Calculated properties

| crystal | space group | case | functional | remark | top optical phonon [cm-1] |
|---|---|---|---|---|---|
| Na$_{2}$CuCl$_{3}$ | P$\bar{3}$m1, no. 164 | - | optB88-vdW | without LO-TO splitting | 255 |
| MgZnAsF | P3m1, no. 156 | P = 4 GPa | SevenNet-0 (machine-learned potential) | without LO-TO splitting | 297 |